Simulation summary

r2SCAN meta-GGA predicts that Fe4PtTa in No. 216 has a R at λ = 450 nm of 58 %, a R at λ = 550 nm of 59 %, a R at λ = 633 nm of 59 % and a R at λ = 650 nm of 60 %.